First-principles data

Task: estimate the optPBE-vdW result for CdSSeTeZn2 [#24] (remark: doubtful: it includes the strain energy of another functional's geometry).
Answer: excess enthalpy over a mechanical mixture of C222 CdZn2STe2 and C222 CdZn2SSe2 9.542 meV atom⁻¹